DFT results

crystal  symmetry  system  method  remark  result
monoclinic Fe₂Te₃Se  Pm  Mn on the Fe site (next to 2 Se and 4 Te), 1 of 8 replaced  LDA  doubtful: the moment doesn't fit the electron count, so bands are partly filled on this k-mesh  net magnetic moment of the simulation cell (spin only) 1.287 μB; maximum local spin moment 1.886 μB
orthorhombic ZrSnS₄  Pmc2₁  -  PET-OMAD-S+D3(BJ) (machine-learned potential)  -  V/N 21.1 Å^3/atom
orthorhombic SnSiO₄(010) surface  Cmmm  6.4 Å thick layer  PBEsol  -  electron affinity 5.89 eV
Ti  P6/mmm  Re substituting for Ti (11-fold site), 1 in 36  MS1  doubtful: it includes the strain energy of another functional's geometry  substitutional energy -0.24 eV
tetragonal La₁₂AlSn₃  P4/mmm  -  r²SCAN  -  lattice parameter a 5.033 Å; c 20.09 Å
rock-salt NpSe  -  -  MACE-MPA-0 (machine-learned potential)  -  ΔH_f -1.08 eV per atom
CoNiCuAl  F-43m  Sn substituting for Al, 1 in 8  LDA  -  electronic density of states near the Fermi level (within about 0.4 eV) 0.851 states/eV per atom
Fe3Co2Ni  P4mm  (110) surface, 3.5 Å film  HISS  doubtful  E_vac − E_F 4.08 eV
monoclinic Zn₃Al₂Sn₃N₈  Pm  neutral interstitial Zn, calculated in a cell of 32 atoms  r²SCAN  -  electronic density of states near the Fermi level (within about 0.4 eV) 0.041 states/eV per atom
tetragonal CaAuBi₂  P4/nmm  neutral Au vacancy, vs. pure elements, 32 atoms/cell  r²SCAN  -  ΔE_f 0.28 eV
cubic TiMnIrGe  F4̄3m  neutral Ge antisite on the Ir site, calculated in a cell of 32 atoms  r²SCAN+rVV10  -  net magnetic moment of the simulation cell (spin only) 1 μB; maximum local spin moment 0.284 μB
tetragonal MgCu₂Zn₄  I4/mmm  neutral Cu vacancy, vs. pure elements, 28 atoms/cell  PET-OMat-S (machine-learned potential)  -  ΔE_f 0.97 eV